Computed values

formula & space group & case & method & remark & result \\
\hline
MgAuAs & P63mc & - & MS-B86bl & - & calculated band gap 0.00 eV \\
Zr$_{2}$ScMgC & P4/mmm & - & PET-OMAD-S (machine-learned potential) & - & lowest optical phonon at the zone centre (negative if imaginary) 145.7 cm⁻¹ \\
BiMn$_{2}$S & C2/m & - & PBEsol+DMFT & - & largest lasting moment of a d shell in the paramagnet 4.052 μB; largest instantaneous moment of a d shell 4.125 μB \\
SrCaNF & R3m & - & GGA-PBEsol & doubtful: the cell is unstable against strain in DFT & elastic constant C11 121.0 GPa; elastic constant C12 28.96 GPa; elastic constant C13 8.09 GPa; elastic constant C33 124.4 GPa; elastic constant C44 -54.99 GPa \\
C15 Cr$_{2}$Nb & - & - & HISS & without LO-TO splitting & highest zone-center phonon frequency 419 cm⁻¹ \\
Heusler SnCo$_{2}$Nb & - & - & RPA@PBEsol & doubtful: it includes the strain energy of another functional's geometry & formation energy -0.17 eV per atom \\
YLaMg & I4mm & - & r²SCAN & - & formation energy -0.05 eV per atom \\
Al$_{2}$SSe$_{2}$ & Imm2 & - & PET-MAD-S 1.6+D3(BJ) (machine-learned potential) & - & formation energy -1.10 eV per atom \\
Ga$_{2}$Li$_{2}$Se$_{3}$Te & C2 & (010) in-plane biaxial strain of +1% & r²SCAN & - & energy relative to the unstrained cell 0.874 meV/atom; mean in-plane stress, positive in tension 0.553 GPa \\
PdO$_{2}$F & C222$_{1}$ & constrained to the NiO$_{2}$F lattice & r²SCAN & - & lowest optical phonon at the zone centre (negative if imaginary) 160.8 cm⁻¹ \\
WO$_{3}$ & P$\bar{4}$2$_{1}$m & -2.25% biaxial strain parallel to (100), zero out-of-plane strain & HSE & - & mean distance to the nearest neighbour 1.803 Å; shortest distance from O to its first shell of neighbours 1.753 Å; longest distance from O to its first shell of neighbours 2.090 Å \\
SnCuNb$_{4}$ & I422 & - & HSE & - & volume 17.7 Å³ per atom \\